DFT results

Within r2SCAN+rVV10, the reaction GeH3SiH3(g) + H* → GeH3* + SiH4(g) (exchange with a surface group; the molecule's Ge atom gives one of its own H atoms to the leaving group, and takes the surface's) at a surface Ge atom next to Si on H-passivated Si(001)-2×1 (2.36 nm² surface cell) (remark: not checked against measurements) is found to have a reaction barrier with respect to the adsorbed initial state of 1.55 eV, a relative energy of the TS (separated reactants = 0) of 1.20 eV, a reverse activation energy relative to the adsorbed products of 1.82 eV and an overall Ea (max. rise from any state to a later state, incl. desorption) of 1.55 eV.
Within RPBE//rev-vdW-DF2, the decomposition of adsorbed SiH₄ to adsorbed SiH₃ and adsorbed H on silicon-terminated TaSi₂(101̄2) with 11.8 preadsorbed silicon atoms per square nanometer (1.53 nm² surface supercell) is found to have a reverse reaction barrier with respect to separately adsorbed products of 1.74 eV and an ETS relative to the gas-phase reactant of 0.70 eV.
Within r2SCAN on r2SCAN+rVV10 geometries, an O atom (in CH3O; bonded to C, and to Ti of the surface) of the adsorbed product of the step MeOH → OMe* + H* (MeOH dissociates at a bond to H) on TiO₂(110) (rutile, clean surface) (adsorbate coverage of 0.87 per nm²) (remark: the product may have lower forms) is found to have a Bader atomic charge q(O) in the electronic ground state of -1.09 e, a final-state Bader charge of O, including the core-hole charge of -0.68 e and a gain in QTAIM electron population of the adsorbate due to the core hole (exaggerates the charge transfer) of 0.42.
the surface reaction SiH₃SiH₂_ads → SiH₃_ads + SiH₂_ads at the Si/Ti-terminated (0001) surface of Ti₅Si₃ was studied in optB88-vdW//rev-vdW-DF2 (remark: the same calculation in rev-vdW-DF2 missed its lab check; the program warned about an electronic state; an earlier saddle may be higher), where its forward activation barrier from the adsorbed reactant equals 0.60 eV.
N on O's site next to Y on Ge's site in alpha-quartz GeO2 (P3121) (in its lowest form at each charge) was studied in r2SCAN (remark: the pair may not be bound; not checked against measurements), where its lowest principal value of the elastic dipole tensor for q = -2, EF = E_VBM (positive = expansive) equals -1.9 eV, its P2 (principal elastic dipole components ordered P1 ≤ P2 ≤ P3, positive = expansive), q = -2, EF = E_VBM equals 3.4 eV and its elastic dipole tensor, max. principal value (q = -2, EF at VBM, > 0 for expansion) equals 7.2 eV.
Within HSE06, a Si vacancy near the interface of nitrided SiO2 on Si(110) (Δz = 2.7 Å into Si from interface 1, site with coordination 4 (all Si)) (remark: one site in one model; a nearby site is lower; a lower state of another sort isn't counted; the defect moves or rebonds away from this site; includes a wider rearrangement of the stack; its rebonding leaves an atom further out short of a bond; not converged with the cell's size; this method missed its lab check) is found to have an Et − Ev (+1/0), Si of 0.32 eV, a trap depth below the Si conduction band, +1/0 transition of 0.80 eV, a defect level (+1/0) above EV of a-SiO₂ of 3.80 eV and an E_CBM(a-SiO₂) − ε(+1/0) of 3.67 eV.
Within r2SCAN+rVV10, polar orthorhombic Hf₀.₅Zr₀.₅O₂ (space group Pca2₁) ((011)-oriented film at 0% epitaxial strain, biaxial, one Hf₁₆Zr₁₆O₆₄ special quasirandom structure, uniform switching through the Pbcm phase, oxygen ions passing through the cation planes) (remark: not checked against measurements) is found to have an energy barrier to polarisation reversal, ΔEb of 151.0 meV per formula unit, a switched charge density along c divided by two (Ps) of 67.3 μC/cm2 and an out-of-plane Ps of 47.5 μC/cm2.
Within rev-vdW-DF2//r2SCAN+rVV10, the reaction CH3* + H* → CH4(g) (recombinative desorption) at two top atoms that face each other across a trough (In-CH3 and As-H) on otherwise bare InAs(110) (surface cell area 1.57 nm²) (remark: r2SCAN+rVV10 missed its lab check on barriers) is found to have an activation energy Ea of 0.87 eV and a reverse activation energy from the adsorbed products of 1.87 eV.
Within r2SCAN + T-matrix and Boltzmann transport, a P interstitial (Pᵢ) in cubic boron monoarsenide ([defect] = 1×10²⁰ cm⁻³, q = +1, ignoring scattering from mobile carriers) (remark: this method missed its lab check on dopants that give free carriers) is found to have a phonon thermal conductivity at 300 K with mean free paths limited to 20 nm by boundary scattering of 16.3 W/mK, a phonon thermal conductivity at 300 K with mean free paths limited to 100 nm by boundary scattering of 36.0 W/mK and a phonon thermal conductivity at 300 K with mean free paths limited to 1000 nm by boundary scattering of 55.4 W/mK.
Within optB88-vdW//rev-vdW-DF2, PH₃ adsorbate on NiAl(100), Al-terminated (remark: the same calculation in rev-vdW-DF2 missed its lab check on binding energies) is found to have a ΔG_ads (harmonic approximation, 200 °C, 10 Pa) of 0.24 eV, a ΔG_ads (harmonic approximation, 300 °C, 10 Pa) of 0.45 eV and a ΔG_ads (harmonic approximation, 400 °C, 10 Pa) of 0.67 eV.
Within LAK on r2SCAN geometries, a Ga atom (bonded to 5 O at 1.89 to 1.96 Å) in amorphous Ga₂O₃ (quenched structure 8, no defects) (remark: such values missed their lab check; a learned potential made the glass) is found to have a ⁷¹Ga quadrupole coupling C_Q (eQV_zz/h) of -17.6 MHz.
The O-Se pair (Oᵢ–Se_Si) in Si (elemental silicon) (charge +1, spin 1/2, about Cs symmetry, nucleus: Si with 1 O at 1.60 Å, 2 Si at 2.32 Å and 1 Se at 2.44 Å, 4.09 Å from the atom with the most spin) was studied in PBEsol on HSE06 geometries (remark: probably depends on the cell's size), where its N↑ − N↓ in the atom's Voronoi cell equals 0.057 electrons.
The reaction Ge-Se + NH3 → Ge-NH2 + H-Se of one molecule with one Ge-Se bond in a-GeSe₂ (for one 2.37 Å Ge–Se bond chosen for its low-energy transition state, attacked Ge coordinated by 4 Se, leaving Se by 2 Ge, Ge–Se–Ge angle 101°) was studied in r2SCAN on r2SCAN+rVV10 geometries (remark: the same calculation in r2SCAN+rVV10 missed its lab check on reaction energies; a learned potential made the glass), where its ΔrE relative to the infinitely separated molecule and glass, negative if exoergic equals 0.45 eV.
An O atom (bonded to 2 Ga and 1 Zn; 2.28 Å from the defect) at an O vacancy with one H 2.4 Å away (charge -1; as H on metal; the missing O was bonded to 2 Ga and 1 Zn; the metals nearest to the vacant site are Zn at 1.4 Å, Ga at 1.4 Å, Ga at 2.0 Å, Zn at 3.4 Å and Zn at 3.7 Å) in InGaZnO₄ quenched into the amorphous state at 3 K ps⁻¹ was studied in r2SCAN (remark: such values missed their lab check; a learned potential made the glass; it may ionize in a larger cell; metals trap two of the electrons, and in HSE06 such forms are almost never as stable as charge +1), where its ¹⁷O quadrupolar coupling constant C_Q equals -6.37 MHz and its quadrupole asymmetry parameter η equals 0.78.
Within PBEsol, vacancy-compensated La-doped Pca2₁ HfO₂, La on 6.25% of cation sites and vacancies on 1.56% of O sites ((001) film with εxx = εyy = +1% in the film plane, one Hf₃₀La₂O₆₃ SQS supercell, all polar units switched together via the tetragonal phase) (remark: the same calculation in r2SCAN+rVV10 missed its lab check; the tetragonal structure is no minimum here, so the path may pass by others; real films switch at far lower fields) is found to have a forward-switching intrinsic Ec, from the steepest gradient of the energy–polarization path of 12.4 MV/cm and a homogeneous-switching coercive field from the path's steepest slope, backward of 9.6 MV/cm.
Within PBEsol on HSE06 geometries, Mg on Si's site next to interstitial Cu in α-quartz SiO2 (P3221) (charge +2, spin 3/2, about C1 symmetry, nucleus: O with 2 Si at 1.60 to 1.63 Å, 5.28 Å from the atom with the most spin) is found to have a ¹⁷O hyperfine coupling (Axx + Ayy + Azz)/3 of -2.06 MHz, a ¹⁷O anisotropic hfi parameter (A∥ − a)/2 of -7.16 MHz, a quadrupolar coupling constant χ of oxygen-17 of -3.88 MHz and a N↑ − N↓ in the atom's Voronoi cell of 0.127 electrons.
Within harmonic transition-state theory on RPBE//rev-vdW-DF2, *SiF₃CH₃ → *CH₃ + *SiF₃ on the Si-terminated (110) facet of Mo₅Si₃ is found to have a log10 of the reverse rate constant in s⁻¹ at 300 °C, per site at unit coverages of -5.2 and a log10 of the reactive uptake coefficient per gas-surface collision at T = 300 °C of -24.6.
One NH3 molecule in amorphous As2Se3 (at one cell's bottleneck, centred 1.48 Å from the nearest atom of the undisturbed glass, closest contact H to Se 2.31 Å) was studied in rev-vdW-DF2 on r2SCAN+rVV10 geometries (remark: not checked against measurements; a learned potential made the glass; one of the path's saddles is unconfirmed, so the barrier may be too low; a lower path may be missing), where its permeation energy barrier ΔE_perm (top of the easiest pathway through the glass, with the free gas as zero) equals 0.52 eV and its overall diffusion barrier along the optimal minimum-energy path (MEP) through the glass, referenced to the lowest-energy site equals 1.06 eV.
H on O's site (1.5 Å into the amorphous Al2O3 from the electrode's outer plane; nearest its centre are H at 0.0 Å, W at 1.8 Å and Al at 1.8 Å) in a stack of amorphous Al2O3 between W(110) electrodes with 6.2 more O per nm² was studied in PBEsol on r2SCAN geometries (remark: atoms' shifts narrowly missed their lab check; one small model of the interface; the stack has a lower, rebuilt form; includes a wider rearrangement of the stack; atoms move off their sites), where its change in initial-state W 4f binding energy caused by the defect at one atom 1.8 Å from its centre equals -0.52 eV, its change in initial-state Al 2p binding energy caused by the defect at one atom 1.8 Å from its centre equals 0.01 eV, its change in initial-state O 1s binding energy caused by the defect at one atom 2.3 Å from its centre equals -0.26 eV, its change in initial-state O 1s binding energy caused by the defect at one atom 2.4 Å from its centre equals -0.33 eV, its change in initial-state Al 2p binding energy caused by the defect at one atom 2.6 Å from its centre equals 0.05 eV and its change in initial-state O 1s binding energy caused by the defect at one atom 2.7 Å from its centre equals -0.04 eV.
the reaction Ru(C6H6)(tmm)* + O* → Ru(cyclo[CCHCHCHCHCH])(tmm)* + OH* on Ru(0001) (tmm: trimethylenemethane) was studied in harmonic transition-state theory on RPBE//rev-vdW-DF2 (remark: an adsorbate's ring lies on the surface, and has nearly left its metal), where its log10 of the reverse rate constant in s⁻¹ at 300 °C, per site at unit coverages equals -11.7.
H interstitial in 3:1:2 (In:W:Zn) amorphous In-W-Zn oxide (averaged over samples, Fermi level at EC, chemical potential from ½H₂) was studied in DD-PBE0 (remark: a learned potential made the glass; the activation energy is too high, to judge by measurements on In-Ga-Zn oxides), where its combined formation (lowest) and long-range migration energy, E_f + Eb, in the +1 charge state equals 0.95 eV.
Within LDA on r2SCAN+rVV10 geometries, an MFM capacitor at 0 V (ferroelectric: Pca21 Hf₀.₅Zr₀.₅O₂ (111), both electrodes: Rh (111)) (6 cation planes thick, ordered alloy, fcc Rh strained to fit the film, abrupt single-domain model, polarization counted from cubic fluorite, with 1/2 O added for each outermost cation at its top interface, polarized toward the top interface) (remark: not checked against measurements) is found to have a Φn(top interface) − Φn(stoichiometric top interface) of 0.61 eV.
Within HSE06-D3(BJ)//r2SCAN+rVV10, the etch step (*As)(*Br)GaBr2 → the surface without it + GaBr3(g) (GaBr3 leaving; once the site has reacted with 3 Br2) on bare In0.5Ga0.5As(110) (1.46 nm² cell) (remark: not checked against measurements; the alloy is an ordered stand-in) is found to have a rxn energy (to sep. products) of 1.43 eV.
the splitting of surface-bound CH₃CH(CH₃)N into surface-bound CH₃C(CH₃)N and one hydrogen adatom on the nickel/silicon-terminated (010) face of NiSi (b the shortest axis, c the longest) was studied in RPBE//rev-vdW-DF2, where its forward activation barrier from the adsorbed reactant equals 1.08 eV.
Within PBEsol, Al:Hf₀.₅Zr₀.₅O₂ in the antipolar Pbca phase, 12.5 cation% Al, with compensating V_O on 3.12% of O sites (coherent with the (111) plane of the polar phase at +2% biaxial strain, in its own most stable orientation, one SQS supercell (Hf₁₄Zr₁₄Al₄O₆₂)) (remark: not checked against measurements) is found to have a shortest pseudocubic lattice parameter of 5.008 Å, a middle pseudocubic lattice parameter of 5.090 Å and a longest pseudocubic lattice parameter of 5.220 Å.
An In atom (neighbours O at 2.07, 2.08, 2.15, 2.20 and 2.21 Å; nearest metal Zn at 2.97 Å; 7.35 Å from the defect) at an O vacancy holding one H (charge 0; as H on metal; the missing O was bonded to 2 Ga and 1 Zn; nearest metals Ga at 1.7 Å, Zn at 1.9 Å, Ga at 2.3 Å, Zn at 3.0 Å and In at 3.4 Å) in amorphous In-Ga-Zn-O (In:Ga:Zn = 2:1:2) was studied in HSE06 on r2SCAN geometries (remark: not checked against measurements; a learned potential made the glass; it may ionize in a larger cell; this method's Ga and In couplings were 30 to 70% too small in two measured radicals; the isotropic part lacks core polarization; this form is never the stable one in HSE06), where its ¹¹⁵In isotropic hyperfine coupling constant equals 57.4 MHz, its principal hyperfine parameter Aii of ¹¹⁵In (smallest in magnitude) equals 57.1 MHz, its ¹¹⁵In A-tensor principal value (middle by absolute value) equals 57.3 MHz and its principal ¹¹⁵In hyperfine coupling constant of greatest magnitude equals 57.9 MHz.
Within r2SCAN ΔSCF on r2SCAN+rVV10 geometries, a C atom (in C10H9Ni; bonded to H and 2 C, and to 2 Mo of the surface) of reacted NiCp2 (split into C10H9Ni (on Mo) and H (on Mo)) on clean (110) surface of molybdenum (adsorbate coverage of 0.89 per nm²) (remark: its lab check passed, but had no case like this; other products may be lower) is found to have a C 1s core-level binding energy relative to EF (calibrated against one experimental peak) of 283.95 eV.
Within r2SCAN on HSE06 geometries, Si on Hf's site next to Ti on Hf's site in monoclinic HfO2 (P21/c) (charge +1, spin 1/2, about C1 symmetry, nucleus: Ti with 6 O at 1.81 to 2.28 Å, part of the defect, 3.16 Å from the atom with the most spin) (remark: a lower, rearranged state exists) is found to have a N↑ − N↓ in the atom's Voronoi cell of 0.000 electrons.
Fe interstitial migration in BN (boron nitride) (F4̄3m) (path: the lowest for long-range travel, charge 0) was studied in PBEsol (remark: not checked against measurements), where its diffusion energy barrier equals 1.14 eV.
the surface reaction MoO₂Br₂* → MoOBr₂* + O* on silicon-terminated tetragonal MoSi₂(112) precovered with 6.5 CH₃/nm² (1.24 nm² surface supercell) was studied in harmonic transition-state theory on r2SCAN+rVV10//rev-vdW-DF2 (remark: the same calculation in rev-vdW-DF2 missed its lab check on clean surfaces' barriers; the surface itself rearranges; the layer rearranges into a higher form than its reference, and a lower one may exist; it may split as it lands; the layer has a lower arrangement that the search missed; the saddle has no imaginary mode on a rigid slab; may include a further rebuilding of the surface; may be too fast, as any rise to the separated fragments isn't counted), where its base-10 logarithm of the forward reaction rate constant in s⁻¹ at 200 °C equals 10.4, its base-10 logarithm of the forward reaction rate constant in s⁻¹ at 300 °C equals 10.8 and its base-10 logarithm of the forward reaction rate constant in s⁻¹ at 400 °C equals 11.1.
Si-site Cu (Cu_Si) in 3C-carborundum (M_tot = 2 μ_B at q = +1, M_tot = 3 μ_B at q = 0) was studied in r2SCAN (remark: the spin is unsure; such values missed their lab check), where its PL FWHM (0 K, electron capture, initial charge +1) equals 0.27 eV.
Within r2SCAN, an O atom (bonded to 2 In and 1 Zn; 1.87 Å from the defect) at interstitial H (charge -1; as a hydroxyl; nearest metals Zn at 2.3 Å, Zn at 2.6 Å, In at 2.7 Å, In at 2.9 Å and In at 2.9 Å) in amorphous In-Ga-Zn-O (In:Ga:Zn = 5:1:6) (remark: such values missed their lab check; a learned potential made the glass; it may ionize in a larger cell; metals trap two of the electrons, and in HSE06 such forms are almost never as stable as charge +1; includes a lasting rearrangement of the glass) is found to have a ¹⁷O quadrupolar coupling constant C_Q of 4.05 MHz and a quadrupole asymmetry parameter η of 0.67.